Calculated properties

Calculations on WCl5 on dehydrated amorphous SiO2 with strained, exposed Si and 1.4 free OH/nm² (0.69 intact molecules per nm²) with r2SCAN+rVV10 (remark: this method missed its lab check; one small patch, and a learned potential made the glass; the surface is metastable, as it has a lower form; at best metastable, as a reacted form is lower in r2SCAN+rVV10; a bond of the surface opens) yield a ΔE_ads (negative means binding) of -1.34 eV. With r2SCAN+rVV10, we obtain for atomic F adsorbed on Si(100)-(2×1), with one H on each dimer atom (coverage 0.85 per nm²) (remark: not checked against measurements; a bond of the surface opens) a ΔE_ads (negative means binding) of -3.76 eV and a ΔE_ads relative to ½ F2(g) of -2.89 eV. With RPBE-D3//r2SCAN+rVV10, we obtain for GeCl4 on clean α-Al2O3(0001) (0.73 intact molecules per nm²) (remark: not checked against measurements; at best metastable, as a reacted form is lower in r2SCAN+rVV10) a ΔE_ads (negative means binding) of -0.62 eV. With rev-vdW-DF2//r2SCAN+rVV10, we obtain for amorphous HfO2 bearing 6.7 OH per nm², with adsorbed COS (0.84 intact molecules per nm²) (remark: not checked against measurements; one small patch, and a learned potential made the glass) a ΔE_ads (negative means binding) of -0.42 eV.